Crystal; Symmetry; System; Theory; Result
trigonal Ba₃O₉Pb₂Sc; P-3m1, no. 164; neutral Ba vacancy defect (site 2 of 2), 30-atom cell, from the pure elements; PBEsol; energy of formation 9.4 eV
monoclinic CdO₄Rb₂Zn₂(110) surface; C2/m, no. 12; 9.8 Å film; GAM; CBM depth below vacuum 2.3 eV
trigonal As₂Cu₂Y(11-20) surface; P-3m1, no. 164; 8.1 Å film; N12; work function Φ 4.0 eV
orthorhombic AlPd₂; Pnma, no. 62; substitutional Si on the Al site, 1 in 8; PBEsol; average DOS within approximately ±0.4 eV of the Fermi level 0.350 states/eV per atom